Q: What does r²SCAN give for TiWC2 in P6_3/mmc?
A: The ΔHf is -0.61 eV/atom.

Q: What does r2SCAN+U give for Cu2CoScO5 in Pna2_1?
A: The ΔHf is -1.72 eV/atom.

Task: estimate the r2SCAN+rVV10 result for Sc3InSe4 in C2/m.
Answer: ΔHf -1.68 eV/atom

Task: estimate the r²SCAN result for Ba2Fe3RuGe4 in C2.
Answer: ΔHf -0.24 eV/atom

Task: estimate the r²SCAN result for HfMnAs in Pnma.
Answer: ΔHf -0.76 eV/atom

Q: What does r²SCAN give for SrCu2O3 in Cmmm?
A: The ΔHf is -1.54 eV/atom.

Task: estimate the r²SCAN result for scheelite-type RbOsO4.
Answer: ΔHf -1.40 eV/atom

Task: estimate the r2SCAN+rVV10 result for ScAg3Sb2 in P4mm.
Answer: ΔHf -0.29 eV/atom